DFT results

Compound  Symmetry  Case  Functional  Remark  Result
aqueous cleavage of the Si-O bond of SiF2-O in the ring SiF2O(SiH2O)4 (a cluster model of SiO2) by HF  -  3 further explicit waters, etchant at 1 mol/L, associative path  ωB97M-V/C-PCM//B3LYP-D4  this method missed its lab check  Gibbs energy barrier at 25 °C (largest rise from the reactants or any minimum reached first) 47.2 kJ/mol; log10 of the Eyring rate per bond in s⁻¹ (25 °C, 1 mol/L of etchant) 4.5
alpha-quartz SiO2  P3221  C on O's site next to C on Si's site, charge +1, spin 1/2, about C1 symmetry, nucleus: C with 1 O at 1.33 Å, 1 C at 1.45 Å and 1 Si at 1.93 Å, part of the defect and with the most spin  r2SCAN on HSE06 geometries  in a test radical the isotropic part was over 25% off the all-electron value  isotropic ¹³C hyperfine coupling a 130 MHz; axial ¹³C hyperfine coupling b (A∥ = a + 2b) 62.1 MHz